First-principles data

monoclinic Ba3Sn2P4 (P21/c, No. 14); r²SCAN and r²SCAN+rVV10; electronic contribution to the dielectric constant 8.93; ionic contribution to the dielectric constant 8.50; refractive index (RI) 2.99; linear birefringence 0.170; below-gap reflectance 0.249; α_e 48.1 Å³ per formula unit
double perovskite Lu2NiMnO6; r²SCAN+U; Lu a-axis RMS displacement at 298 K 0.065 Å; rms vibrational amplitude of Lu in the b direction at 298 K 0.058 Å; r.m.s. amplitude of thermal vibration of Lu along the c-axis at T = 298 K 0.068 Å; Ni a-axis RMS displacement at 298 K 0.061 Å; rms vibrational amplitude of Ni in the b direction at 298 K 0.060 Å; r.m.s. amplitude of thermal vibration of Ni along the c-axis at T = 298 K 0.059 Å
monoclinic ZnFeSnF6 (C2, No. 5); r²SCAN+U and HSE06; largest longitudinal component of the piezoelectric stress tensor in any direction 1.38 C/m²; largest longitudinal piezoelectric charge coefficient 19.4 pC/N; largest shear piezoelectric modulus d 40.1 pC/N; hydrostatic piezoelectric strain coefficient (magnitude) 14.3 pC/N; maximum g_33 over all directions 127 mV m/N; max. coupling kt² 15.8 %
LuNiAl (P-62m); r²SCAN; λ 0.41; percentage of the electron-phonon coupling constant λ from the three lowest branches 27 %; critical temperature for superconductivity 0.30 K; anisotropic T_c 0.34 K; superconducting transition temperature from the McMillan formula 0.36 K; T_c^AD 0.37 K
hexagonal CsVCl3 (P63/mmc, No. 194); r²SCAN+U+rVV10 and HSE06; electronic contribution to the dielectric constant 2.99; ionic contribution to the dielectric constant 2.65; refractive index (RI) 1.73; linear birefringence 0.104; below-gap reflectance 0.071; α_e 12.8 Å³ per formula unit
monoclinic Ga3AlN4 (Pm, No. 6); r²SCAN; α_e 0.518; stabilisation energy of the electron polaron 50 meV; polaron-renormalized electron effective mass 0.25 m_0; valence-band Fröhlich constant 1.41; hole-polaron binding energy E_b 137 meV; polaron-renormalized hole effective mass 2.1 m_0
rock-salt InN (Fm-3m), holes; r²SCAN with spin–orbit coupling (remark: The undoped crystal's own electrons and holes change the coefficient by 10 μV/K or more up to 10¹⁹ per cm³ at 600 K and up to 10²⁰ at 900 K, and the second set's often at heavier doping and lower temperature too. Those values, of which some even have their sign reversed, hang on the gap, and on giving electrons and holes the same relaxation time. r2SCAN usually makes a gap too narrow. HSE06 gives these bands a gap of 0.96 eV); S at carrier concentration 1e+18 cm⁻³ and T = 600 K 29 uV/K; S at carrier concentration 1e+19 cm⁻³ and T = 600 K 566 uV/K; S at carrier concentration 1e+20 cm⁻³ and T = 600 K 434 uV/K; S at carrier concentration 1e+21 cm⁻³ and T = 600 K 236 uV/K
Y(CN2)F (Cmcm), at 300 K; r²SCAN; median heat-carrier MFP 18 nm; median v_g of heat-carrying phonons 3.4 km s⁻¹; median relaxation time of heat-carrying phonons 4.9 ps